Computed values

Ca2GeB2O7 (P-421m), holes; r²SCAN + SOC (remark: The holes are so heavy that they may hop rather than move in bands, which the calculation assumes); Seebeck coefficient at 600 K and a carrier concentration of 1e+18 cm⁻³: 880 μV K⁻¹; Seebeck coefficient at 600 K and a carrier concentration of 1e+19 cm⁻³: 682 μV K⁻¹; Seebeck coefficient at 600 K and a carrier concentration of 1e+20 cm⁻³: 483 μV K⁻¹; Seebeck coefficient at 600 K and a carrier concentration of 1e+21 cm⁻³: 285 μV K⁻¹
monoclinic PdNb2S5 (C2/m), electrons; r²SCAN + SOC (remark: The undoped crystal's own electrons and holes change the coefficient by 10 μV/K or more up to 10²⁰ per cm³ at 300 K, up to 10²¹ at 600 K and up to 10²¹ at 900 K, and the second set's often at heavier doping and lower temperature too. Those values, of which some even have their sign reversed, hang on the overlap, and on giving electrons and holes the same relaxation time. r2SCAN can close a real gap. HSE06 gives these bands no gap); Seebeck coefficient at 600 K and a carrier concentration of 1e+18 cm⁻³: -9 μV K⁻¹; Seebeck coefficient at 600 K and a carrier concentration of 1e+19 cm⁻³: -10 μV K⁻¹; Seebeck coefficient at 600 K and a carrier concentration of 1e+20 cm⁻³: -13 μV K⁻¹; Seebeck coefficient at 600 K and a carrier concentration of 1e+21 cm⁻³: -38 μV K⁻¹
rhombohedral ordered Ga0.25Al1.75O3 (R-3), holes; r²SCAN + SOC; Seebeck coefficient at 600 K and a carrier concentration of 1e+18 cm⁻³: 807 μV K⁻¹; Seebeck coefficient at 600 K and a carrier concentration of 1e+19 cm⁻³: 608 μV K⁻¹; Seebeck coefficient at 600 K and a carrier concentration of 1e+20 cm⁻³: 410 μV K⁻¹; Seebeck coefficient at 600 K and a carrier concentration of 1e+21 cm⁻³: 213 μV K⁻¹
elpasolite-type AlNaRb2F6, electrons; HSE06 + SOC; Seebeck coefficient at 600 K and a carrier concentration of 1e+18 cm⁻³: -491 μV K⁻¹; Seebeck coefficient at 600 K and a carrier concentration of 1e+19 cm⁻³: -296 μV K⁻¹; Seebeck coefficient at 600 K and a carrier concentration of 1e+20 cm⁻³: -122 μV K⁻¹
monoclinic ScYSrTe4 (P2/m), holes; r²SCAN + SOC (remark: The undoped crystal's own electrons and holes change the coefficient by 10 μV/K or more up to 10¹⁸ per cm³ at 600 K and up to 10¹⁹ at 900 K, and the second set's often at heavier doping and lower temperature too. Those values hang on the gap, and on giving electrons and holes the same relaxation time. r2SCAN usually makes a gap too narrow. HSE06 gives these bands a gap of 0.73 eV); Seebeck coefficient at 600 K and a carrier concentration of 1e+18 cm⁻³: 264 μV K⁻¹; Seebeck coefficient at 600 K and a carrier concentration of 1e+19 cm⁻³: 268 μV K⁻¹; Seebeck coefficient at 600 K and a carrier concentration of 1e+20 cm⁻³: 123 μV K⁻¹; Seebeck coefficient at 600 K and a carrier concentration of 1e+21 cm⁻³: 42 μV K⁻¹
orthorhombic Cu2BaSiTe4 (I222), holes; r²SCAN + SOC (remark: The undoped crystal's own electrons and holes change the coefficient by 10 μV/K or more up to 10¹⁹ per cm³ at 300 K, up to 10¹⁹ at 600 K and up to 10²⁰ at 900 K, and the second set's often at heavier doping and lower temperature too. Those values, of which some even have their sign reversed, hang on the gap, and on giving electrons and holes the same relaxation time. r2SCAN usually makes a gap too narrow. HSE06 gives these bands a gap of 0.59 eV); Seebeck coefficient at 600 K and a carrier concentration of 1e+18 cm⁻³: -21 μV K⁻¹; Seebeck coefficient at 600 K and a carrier concentration of 1e+19 cm⁻³: 97 μV K⁻¹; Seebeck coefficient at 600 K and a carrier concentration of 1e+20 cm⁻³: 126 μV K⁻¹
X1-Y2SiO5, electrons; HSE06 + SOC; Seebeck coefficient at 600 K and a carrier concentration of 1e+18 cm⁻³: -609 μV K⁻¹; Seebeck coefficient at 600 K and a carrier concentration of 1e+19 cm⁻³: -413 μV K⁻¹; Seebeck coefficient at 600 K and a carrier concentration of 1e+20 cm⁻³: -229 μV K⁻¹; Seebeck coefficient at 600 K and a carrier concentration of 1e+21 cm⁻³: -104 μV K⁻¹
monoclinic AuGe2S2 (C2/m), electrons; HSE06 + SOC; Seebeck coefficient at 600 K and a carrier concentration of 1e+18 cm⁻³: 22 μV K⁻¹; Seebeck coefficient at 600 K and a carrier concentration of 1e+19 cm⁻³: 22 μV K⁻¹; Seebeck coefficient at 600 K and a carrier concentration of 1e+20 cm⁻³: 22 μV K⁻¹; Seebeck coefficient at 600 K and a carrier concentration of 1e+21 cm⁻³: 12 μV K⁻¹
monoclinic ScSe2 (C2/m), holes; r²SCAN + SOC (remark: The undoped crystal's own electrons and holes change the coefficient by 10 μV/K or more up to 10¹⁸ per cm³ at 900 K, and the second set's often at heavier doping and lower temperature too. Those values hang on the gap, and on giving electrons and holes the same relaxation time. r2SCAN usually makes a gap too narrow. HSE06 gives these bands a gap of 1.90 eV); Seebeck coefficient at 600 K and a carrier concentration of 1e+18 cm⁻³: 708 μV K⁻¹; Seebeck coefficient at 600 K and a carrier concentration of 1e+19 cm⁻³: 510 μV K⁻¹; Seebeck coefficient at 600 K and a carrier concentration of 1e+20 cm⁻³: 315 μV K⁻¹; Seebeck coefficient at 600 K and a carrier concentration of 1e+21 cm⁻³: 140 μV K⁻¹
rhombohedral Mg3SnC4O12 (R32), electrons; r²SCAN + SOC; Seebeck coefficient at 600 K and a carrier concentration of 1e+18 cm⁻³: -711 μV K⁻¹; Seebeck coefficient at 600 K and a carrier concentration of 1e+19 cm⁻³: -512 μV K⁻¹; Seebeck coefficient at 600 K and a carrier concentration of 1e+20 cm⁻³: -316 μV K⁻¹; Seebeck coefficient at 600 K and a carrier concentration of 1e+21 cm⁻³: -138 μV K⁻¹
orthorhombic SrSnO3 (Pnma), holes; r²SCAN + SOC; Seebeck coefficient at 600 K and a carrier concentration of 1e+18 cm⁻³: 772 μV K⁻¹; Seebeck coefficient at 600 K and a carrier concentration of 1e+19 cm⁻³: 574 μV K⁻¹; Seebeck coefficient at 600 K and a carrier concentration of 1e+20 cm⁻³: 377 μV K⁻¹; Seebeck coefficient at 600 K and a carrier concentration of 1e+21 cm⁻³: 189 μV K⁻¹
orthorhombic AgNbO7Se2 (Cmcm), holes; HSE06 + SOC (remark: The holes are so heavy that they may hop rather than move in bands, which the calculation assumes); Seebeck coefficient at 600 K and a carrier concentration of 1e+18 cm⁻³: 796 μV K⁻¹; Seebeck coefficient at 600 K and a carrier concentration of 1e+19 cm⁻³: 598 μV K⁻¹; Seebeck coefficient at 600 K and a carrier concentration of 1e+20 cm⁻³: 399 μV K⁻¹; Seebeck coefficient at 600 K and a carrier concentration of 1e+21 cm⁻³: 198 μV K⁻¹
rhombohedral YTlS2 (R-3m), holes; HSE06 + SOC; Seebeck coefficient at 600 K and a carrier concentration of 1e+18 cm⁻³: 458 μV K⁻¹; Seebeck coefficient at 600 K and a carrier concentration of 1e+19 cm⁻³: 264 μV K⁻¹; Seebeck coefficient at 600 K and a carrier concentration of 1e+20 cm⁻³: 103 μV K⁻¹
CaZn(AsO4)F (C2/c), holes; r²SCAN + SOC; Seebeck coefficient at 600 K and a carrier concentration of 1e+18 cm⁻³: 804 μV K⁻¹; Seebeck coefficient at 600 K and a carrier concentration of 1e+19 cm⁻³: 605 μV K⁻¹; Seebeck coefficient at 600 K and a carrier concentration of 1e+20 cm⁻³: 407 μV K⁻¹; Seebeck coefficient at 600 K and a carrier concentration of 1e+21 cm⁻³: 210 μV K⁻¹
tetragonal NbScSi2O8 (I-4m2), electrons; HSE06 + SOC; Seebeck coefficient at 600 K and a carrier concentration of 1e+18 cm⁻³: -773 μV K⁻¹; Seebeck coefficient at 600 K and a carrier concentration of 1e+19 cm⁻³: -575 μV K⁻¹; Seebeck coefficient at 600 K and a carrier concentration of 1e+20 cm⁻³: -377 μV K⁻¹; Seebeck coefficient at 600 K and a carrier concentration of 1e+21 cm⁻³: -185 μV K⁻¹
monazite-type LaAsO4 (P21/c), holes; HSE06 + SOC; Seebeck coefficient at 600 K and a carrier concentration of 1e+18 cm⁻³: 771 μV K⁻¹; Seebeck coefficient at 600 K and a carrier concentration of 1e+19 cm⁻³: 572 μV K⁻¹; Seebeck coefficient at 600 K and a carrier concentration of 1e+20 cm⁻³: 376 μV K⁻¹; Seebeck coefficient at 600 K and a carrier concentration of 1e+21 cm⁻³: 191 μV K⁻¹